DFT results

[r²SCAN+rVV10] TiWNiCu [P4mm]: DOS within ~0.4 eV of EF = 0.762 states/eV per atom, spin polarization ratio near the Fermi energy = 11.75 %, max. atomic spin moment ms = 0.638 Bohr magnetons
[HSE06] skutterudite Ru4SrSb12, substitutional indium on the antimony site (In_{Sb}), 1 in every 24 substituted: DOS within ~0.4 eV of EF = 0.267 states/eV per atom
[LDA] Sc5Si3 [P63/mcm]: DOS within ~0.4 eV of EF = 0.718 states/eV per atom
[r²SCAN+SOC] Al5Rh6Hf [Cmmm]: DOS within ~0.4 eV of EF = 0.386 states/eV per atom
[LDA] AgPt8Pd2 [C2/m]: DOS within ~0.4 eV of EF = 1.387 states/eV per atom
[HSE06] Cr2ZnTe4 [Fd-3m], neutral zinc-site vacancy (V_{Zn}), calculated in a cell of 28 atoms: DOS within ~0.4 eV of EF = 0.223 states/eV per atom, spin polarization ratio near the Fermi energy = 28.31 %, M_tot per cell = 22.8 Bohr magnetons, max. atomic spin moment ms = 3.412 Bohr magnetons
[PBEsol] AuNb2Ti5 [I4/mmm]: DOS within ~0.4 eV of EF = 1.492 states/eV per atom
[SG4] Sc4As3Se [Pm-3m], substitutional chlorine on the selenium site (Cl_{Se}), 1 in every 4 substituted: DOS within ~0.4 eV of EF = 0.272 states/eV per atom
[HSE06] NiFe2B2 [P4/mbm], substitutional aluminum on the iron site (Al_{Fe}), 1 in every 16 substituted: DOS within ~0.4 eV of EF = 0.229 states/eV per atom, spin polarization ratio near the Fermi energy = -28.48 %, M_tot per cell = 41.3 Bohr magnetons, max. atomic spin moment ms = 2.725 Bohr magnetons
[HSE06] Pd2AgCo3Sb6 [R-3] (remark: doubtful: the run may have ended in a false, metastable or unconverged electronic or spin state): DOS within ~0.4 eV of EF = 0.401 states/eV per atom, ΔE_mix vs. P-3m1 CoPdSb2 and P-3m1 CoAgSb2 = 8.595 meV atom⁻¹
[r²SCAN+D3(BJ)-ATM] SnCuNb [Pnma]: DOS within ~0.4 eV of EF = 0.283 states/eV per atom
[PBEsol] TaNbIn [I4mm], Pb substituting for In, 1 in 9: DOS within ~0.4 eV of EF = 0.758 states/eV per atom
[HSE06] ordered NbW0.5Mo0.5Si4 [Cmm2], neutral silicon-site vacancy (V_{Si}) (next to 1 Mo, 1 Nb, 5 Si and 3 W), calculated in a cell of 36 atoms: DOS within ~0.4 eV of EF = 0.249 states/eV per atom
[BEEF-vdW] Pd12CuSb3 [P4/mmm], neutral Pd vacancy (site 1 of 5), 32-atom cell: DOS within ~0.4 eV of EF = 0.460 states/eV per atom
[TASK] Y5Pt2Ag [I4/mcm]: DOS within ~0.4 eV of EF = 0.858 states/eV per atom
[HSE06] Ru2Y2BSi2 [C2/m], substitutional carbon on the boron site (C_{B}), 1 in every 4 substituted: DOS within ~0.4 eV of EF = 0.295 states/eV per atom
[LDA] NiLi2O6I [R3]: DOS within ~0.4 eV of EF = 0.370 states/eV per atom, spin polarization ratio near the Fermi energy = 37.41 %, max. atomic spin moment ms = 0.659 Bohr magnetons
[PBEsol] GaCoFeZr [F-43m], neutral gallium-site vacancy (V_{Ga}), calculated in a cell of 32 atoms: DOS within ~0.4 eV of EF = 0.983 states/eV per atom
[MS0] Sc4Si3 [I-43d], neutral B interstitial, 28-atom cell: DOS within ~0.4 eV of EF = 0.373 states/eV per atom
[rVV10] VBr2I [Cmcm]: DOS within ~0.4 eV of EF = 0.618 states/eV per atom, spin polarization ratio near the Fermi energy = 92.26 %, max. atomic spin moment ms = 1.897 Bohr magnetons
[r²SCAN-L] Pt3HfY2Si4 [P-4m2]: DOS within ~0.4 eV of EF = 0.333 states/eV per atom
[MS-B86bl] Ga2ZnSc3 [P4/mmm], neutral gallium-on-zinc antisite (Ga_{Zn}), calculated in a cell of 24 atoms: DOS within ~0.4 eV of EF = 0.541 states/eV per atom
[HSE06] AuPd6Pt [P4/mmm]: DOS within ~0.4 eV of EF = 1.110 states/eV per atom
[HSE06] Sn2MnZr6 [P-62m], neutral manganese-on-tin antisite (Mn_{Sn}), calculated in a cell of 27 atoms (remark: doubtful: the cells may be in different spin or electronic states, so their differences needn't come from the stated change): DOS within ~0.4 eV of EF = 0.710 states/eV per atom, spin polarization ratio near the Fermi energy = 5.62 %, M_tot per cell = 9.208 Bohr magnetons
[rev-vdW-DF2] Al2W3Nb3 [R32]: DOS within ~0.4 eV of EF = 0.967 states/eV per atom
[r²SCAN] Al9CuMo2 [P312], neutral copper-on-molybdenum antisite (Cu_{Mo}) (next to 9 Al and 3 Cu), calculated in a cell of 36 atoms: DOS within ~0.4 eV of EF = 0.320 states/eV per atom
[r²SCAN] ε-Ti2N [P42/mnm], neutral H interstitial, 24-atom cell: DOS within ~0.4 eV of EF = 0.445 states/eV per atom
[r²SCAN+SOC] Zr2Hf4C5 [R-3m], substitutional niobium on the hafnium site (Nb_{Hf}) (site 1 of 2), 1 in every 12 substituted: DOS within ~0.4 eV of EF = 0.378 states/eV per atom
[vdW-DF2] In3Se2S2 [R3m]: DOS within ~0.4 eV of EF = 0.336 states/eV per atom
[optB88-vdW] PdPt2F9 [P321], neutral fluorine-site vacancy (V_{F}) (next to 2 Pt), calculated in a cell of 36 atoms (remark: doubtful: a missing or small moment may come from starting with too little spin, or none): DOS within ~0.4 eV of EF = 0.413 states/eV per atom
[LDA] ZnFe4Ta [F-43m], substitutional molybdenum on the tantalum site (Mo_{Ta}), 1 in every 4 substituted: DOS within ~0.4 eV of EF = 0.998 states/eV per atom, spin polarization ratio near the Fermi energy = -15.41 %, M_tot per cell = 18.71 Bohr magnetons, max. atomic spin moment ms = 1.322 Bohr magnetons
[r²SCAN-L] HfZrC2 [P-3m1], neutral Zr interstitial, 36-atom cell: DOS within ~0.4 eV of EF = 0.210 states/eV per atom